formula & case & functional & remark & result \\
\hline
amorphous In-Zn mixed oxide with a molar In-to-Zn ratio of 1:2 & Zn atom (bonded to 4 O at 1.96 to 2.00 Å) (the highest in coupling of 3 such), pristine structure from quench run 1 & DFT (r2SCAN) & such values missed their lab check; a learned potential made the glass & quadrupole coupling C_Q of ⁶⁷Zn 22.8 MHz; field-gradient asymmetry η 0.53 \\
InGaZnO₄ (amorphous) & Zn atom (bonded to 4 O; 3.24 Å from the defect) at interstitial H (charge -1; as a hydroxyl; nearest metals Zn at 2.4 Å, Zn at 2.4 Å, Zn at 2.5 Å, In at 2.7 Å and Ga at 2.8 Å) & DFT (r2SCAN) & such values missed their lab check; a learned potential made the glass; metals trap two of the electrons, and in HSE06 such forms are almost never as stable as charge +1; includes a lasting rearrangement of the glass & quadrupole coupling C_Q of ⁶⁷Zn 27.7 MHz; field-gradient asymmetry η 0.71 \\
amorphous In-Ga-Zn oxide (In:Ga:Zn = 3:1:2) & Zn atom (bonded to 4 O; 2.43 Å from the defect) at an O vacancy (charge 0; the missing O was bonded to 1 In, 1 Ga and 2 Zn; nearest metals Ga at 1.7 Å, In at 1.9 Å, Zn at 2.4 Å, Zn at 2.9 Å and Zn at 2.9 Å) & DFT (r2SCAN) & such values missed their lab check; a learned potential made the glass; includes a lasting rearrangement of the glass & quadrupole coupling C_Q of ⁶⁷Zn 38.0 MHz; field-gradient asymmetry η 0.59 \\
amorphous In-Ga-Zn oxide (In:Ga:Zn = 2:1:1) & Zn atom (neighbours O at 1.89, 2.11, 2.15 and 2.15 Å; H at 1.85 Å; nearest metal Ga at 2.89 Å; 1.85 Å from the defect) at an O vacancy holding two H (charge +2; as one H on metal and a hydroxyl; the missing O was bonded to 2 In and 2 Zn; nearest metals Zn at 1.9 Å, In at 2.2 Å, In at 2.2 Å, Zn at 2.6 Å and Zn at 3.5 Å) & HSE06 on r2SCAN geometries & such values missed their lab check; a learned potential made the glass; the sign means little, as η is near 1 & quadrupole coupling C_Q of ⁶⁷Zn -24.9 MHz; field-gradient asymmetry η 0.99 \\
amorphous phase of In-Ga-Zn-O with 2:1:2 cation stoichiometry & Zn atom (bonded to 4 O at 1.92 to 2.05 Å), pristine structure from quench run 4 & DFT (r2SCAN) & such values missed their lab check; a learned potential made the glass & quadrupole coupling C_Q of ⁶⁷Zn -14.1 MHz; field-gradient asymmetry η 0.68 \\
amorphous phase of In-Ga-Zn-O with 1:1:4 cation stoichiometry & Zn atom (bonded to 4 O at 1.94 to 2.02 Å), pristine structure from quench run 3 & DFT (r2SCAN) & such values missed their lab check; a learned potential made the glass & quadrupole coupling C_Q of ⁶⁷Zn 21.3 MHz; field-gradient asymmetry η 0.49 \\
amorphous In-Ga-Zn oxide (In:Ga:Zn = 5:1:3) & Zn atom (bonded to 4 O; 3.87 Å from the defect) at an O vacancy (charge 0; the missing O was bonded to 3 In and 1 Zn; nearest metals In at 1.7 Å, In at 1.9 Å, Zn at 2.2 Å, In at 2.7 Å and In at 3.5 Å) & DFT (r2SCAN) & such values missed their lab check; a learned potential made the glass & quadrupole coupling C_Q of ⁶⁷Zn 17.7 MHz; field-gradient asymmetry η 0.06 \\
amorphous phase of In-Ga-Zn-O with 2:1:3 cation stoichiometry & Zn atom (bonded to 5 O; to 6 O without the defect; 2.51 Å from the defect) at an O vacancy (charge +2; the missing O was bonded to 2 In and 2 Zn; nearest metals Zn at 2.5 Å, Zn at 2.5 Å, In at 2.5 Å, In at 3.0 Å and Zn at 3.1 Å) & LAK on r2SCAN geometries & such values missed their lab check; a learned potential made the glass & quadrupole coupling C_Q of ⁶⁷Zn 21.4 MHz \\